Calculated properties

At the r²SCAN level, Co$_2$IrTi (P4/mmm) (+1% biaxial strain in the (110) plane) shows a lattice strain Δd/d$_0$ of the (110) planes of -0.595 %. According to GGA-PBE, Ga3Al2Sb2As3 (R3m) has a crystallographic density D$_x$ of 4.601 g/cm^3, a ⟨d$_{NN}$⟩ of 2.538 Å, a lattice parameter along the a axis of 4.211 Å, a unit-cell parameter c of 51.57 Å and an average nearest-neighbor distance at the 4-coordinate Sb site of 2.645 Å. According to GGA-PBEsol, CdTe$_2$Zn (P$\bar{4}$m2) (+1.2% biaxial strain in the (110) plane) has a m$_e$* of 0.07 m_0. At the MACE-MPA-0 (machine-learned potential) level, NbO$_8$Ti$_3$ (P6$_3$mc) shows a V/N of 12.3 Å³ per atom. According to MACE-MPA-0 (machine-learned potential), HfN$_2$Zr (P$\bar{3}$m1) has a Hill shear modulus of 147.8 GPa, a Young's modulus E in the Hill approximation of 370.7 GPa, a single-crystal elastic constant C11 of 462.8 GPa, a single-crystal elastic constant C12 of 142.9 GPa, a single-crystal elastic constant C13 of 135.5 GPa and a single-crystal elastic constant C33 of 508.5 GPa. At the GGA-PBEsol level, rutile MoO2 (P42/mnm) (started as rutile) shows a calculated band-gap energy of 0.00 eV. According to MACE-MPA-0 (machine-learned potential), Ca$_3$O$_9$W$_2$ (R$\bar{3}$c) has a V/N of 13.2 Å³ per atom. At the rVV10 level, GaIn$_2$K (F$\bar{4}$3m) shows a V/N of 27.7 Å³ per atom.